Within rev-vdW-DF2, CCHCHC* on O-precovered Ru(0001), 9.8 O nm⁻² (A = 1.02 nm²) is found to have an adsorbate net charge from Bader charge analysis of -0.57 e, a work-function difference between the surface with and without the adsorbate of -0.69 eV and a highest harmonic wavenumber of the adsorbate of 3092 1/cm.